The band of the Al-O stretch of O bonded to Al and two Hf (mixed with the skeletal bend at Hf bonded to C and six O; one mode per cell) at the reacting site after the step O-H* + AlMe3 → O-AlMe2* + CH4 on hydroxylated (-111) surface of monoclinic HfO2 with 2.3 terminal OH/nm² and 2.3 bridging OH/nm² (1.3 nm² supercell) was studied in rev-vdW-DF2 (remark: such values missed their lab check in r2SCAN+rVV10; the product may have lower forms), where its harmonic wavenumber equals 765 cm-1.
Within LAK on r2SCAN geometries, an O atom (bonded to 2 In and 2 Zn; 3.71 Å from the defect) at interstitial H (charge -1; as a hydroxyl; nearest metals Zn at 2.5 Å, In at 2.5 Å, Zn at 2.5 Å, In at 2.9 Å and Zn at 3.1 Å) in amorphous In-Zn mixed oxide with a molar In-to-Zn ratio of 2:1 (remark: such values missed their lab check; a learned potential made the glass; it may ionize in a larger cell; metals trap two of the electrons, and in HSE06 such forms are almost never as stable as charge +1) is found to have a quadrupole coupling C_Q of ¹⁷O of 1.94 MHz.
Within optB88-vdW//rev-vdW-DF2, the reaction Ni(dmap)2* → Ni(CH3N(CH3)CH2C(CH3)O)(dmap)* + H* on Al/Ni-terminated NiAl(110) precovered with 1.2 dmap per nm² (1.64 nm² cell, dmap: 1-dimethylamino-2-propoxide) (remark: the same calculation in rev-vdW-DF2 missed its lab check on clean surfaces' barriers; the layer has a lower arrangement that the search missed; the search may have missed a lower arrangement of the layer; the clean surface was searched harder than the layer) is found to have an energy of the transition state less that on the clean surface, both relative to the gas of 0.30 eV.
Within r2SCAN meta-GGA, Cu-doped Σ5 (310)[001] symmetric tilt grain boundary of bcc Ta (most stable interstitial segregation site, A = 1.04 nm² per solute atom) (remark: this method missed its lab check) is found to have a segregation energy from a substitutional site in bulk Ta (negative if bound) of -0.69 eV.
Within B3LYP-D4/C-PCM, the transition state in the aqueous oxidation of the Ge-Ge bond of Ge(OH)3-GeH3 (a cluster model of germanium) by ClO⁻ (3 further explicit waters, etchant at 1 mol/L, one-step oxidation; at this point: 2 Ge-O bonds form, Ge-Ge breaks and O-Cl breaks) is found to have a Ge-Ge distance (bond to the leaving group) of 2.564 Å, a magnitude of the imaginary frequency of 375 cm-1, a Ge-O distance (forming bond) of 1.951 Å and an angle between the forming bond and the bond to the leaving group of 67 degrees.
Within r2SCAN meta-GGA, a N vacancy in c-boron nitride (total spin moment of 1 μB in the 0 charge state and 0 μB in the -1 charge state) (remark: a lower electronic state was found; such barriers missed their lab check, and real ones can be far lower) is found to have a classical capture barrier from the configuration-coordinate curves (electron capture at charge 0) of 0.07 eV, a Marcus capture barrier (electron capture at charge 0) of 0.08 eV and a Marcus capture barrier (hole capture at charge -1) of 1.15 eV.
An O atom (bonded to 3 Zn at 1.98 to 2.01 Å and 1 In at 2.22 Å; 3.4 Å from the defect's centre; 3.3 Å into the amorphous InGaZn4O7 from the interface) at an O vacancy with added N (charge -1; 0.9 Å into the amorphous InGaZn4O7 from the interface) in a stack of a-HfO2 on a-InGaZn4O7 was studied in HSE06 ΔSCF (remark: atoms' shifts narrowly missed their lab check; one small model of the interface), where its core-level O 1s binding-energy shift (relative to the same atom without the defect) equals -0.03 eV.
An ordered monolayer of the amine C4H11N (R-NH2 → RNH2*, R = butyl) on adsorbate-free β-phase Ga2O3(010) (molecules packed at 2.91 per nm², 2 to a cell) was studied in r2SCAN+rVV10 on rev-vdW-DF2 geometries (remark: not checked against measurements; the uncoated surface has a lower, rebuilt form; includes a rearrangement of the surface), where its reaction energy per molecule (from the uncoated surface and the gas, negative if favourable) equals -2.16 eV.
C54 TiSi2 with Mg substituted on Ti sites at the (113) twin boundary (on the Ti site 0.5 Å from the boundary plane, 1 solute atom per 0.72 nm², a < b < c setting) was studied in r2SCAN meta-GGA (remark: not checked against measurements), where its segregation energy from a substitutional site in bulk TiSi2 (negative if bound) equals -0.83 eV.
Within ωB97M-V/SMD//B3LYP-D4, the second transition state in the aqueous cleavage of the Si-N bond of Si(OH)3-NH2 (a cluster model of silicon nitride) by HF (4 further explicit waters, etchant at 1 mol/L, associative path; at this point: Si-N breaks) is found to have a Si-N Wiberg bond order (bond to the leaving group) of 0.12, an intrinsic atomic orbital charge on the central Si of 1.96 e and an intrinsic atomic orbital charge on the leaving N of -0.84 e.
Within r2SCAN+rVV10, thulium-doped ZrO2 in the polar Pca2_1 phase, Tm on 6.25% of cation sites with compensating V_O on 1.56% of O sites (zero external stress, random alloy modelled by one Zr30Tm2O63 SQS) (remark: not checked against measurements) is found to have a lattice constant a of 5.278 Å, a lattice constant b of 5.074 Å and a lattice constant c of 5.108 Å.
Within rev-vdW-DF2 on r2SCAN+rVV10 geometries, one H2O molecule in non-crystalline SnO2 (most stable site in a single supercell, center 1.91 Å from the nearest unperturbed host atom, shortest guest–host distance d(H–O) = 1.34 Å) (remark: not checked against measurements; a learned potential made the glass; for the intact gas, which may also react with the glass) is found to have a solution energy (from the free gas, negative if bound) of -0.60 eV.
Within BEEF-vdW on rev-vdW-DF2 geometries, an ordered monolayer of the thiol C12H26S (R-SH → RS* + H*, R = dodecyl, H* on a surface anion) on clean RuO2(110) surface (molecules packed at 3.4 per nm², 2 to a cell) (remark: not checked against measurements; r2SCAN+rVV10's magnetism here may be an artefact) is found to have a work function of the uncoated surface of 5.79 eV.
Within HSE06-D3(BJ)//r2SCAN+rVV10, the reaction O-H* + InMe3 → O-InMe2* + CH4 (first ligand exchange) on hydroxylated monoclinic ZrO2(001), with 7.5 bridging OH per nm² (1.07 nm² cell) is found to have a lowest unoccupied level of the slab (after the step, with any gaseous product gone, relative to vacuum) of -2.12 eV.
An Au dopant on a Mg site in ordered Mg0.5Zn0.5Se [P-4m2] (ordered alloy, chemical potentials referenced to the elemental phases) was studied in HSE06 hybrid DFT (remark: a lower state may be missing; not checked against measurements), where its formation energy with Fermi level in mid gap equals 3.47 eV, its most stable charge with Fermi level in mid gap equals -1 e, its formation energy with Fermi level at valence band top (charge +1) equals 3.45 eV, its formation energy with Fermi level at valence band top (charge 0) equals 3.84 eV and its formation energy with Fermi level at valence band top (charge -1) equals 4.94 eV.
Within r2SCAN meta-GGA, an In atom (with a share of the trapped electrons; neighbours O at 2.09, 2.11 and 2.15 Å; nearest metal In at 2.78 Å; 4.36 Å from the defect) at interstitial H (charge -1; as a hydroxyl; nearest metals Zn at 2.2 Å, In at 2.3 Å, In at 2.6 Å, In at 2.8 Å and In at 3.4 Å) in amorphous In-Zn oxide (In:Zn = 5:1) (remark: a learned potential made the glass; it may ionize in a larger cell; metals trap two of the electrons, and in HSE06 such forms are almost never as stable as charge +1) is found to have a gain of s electrons in the atom's sphere (relative to the same atom without the defect) of 0.17.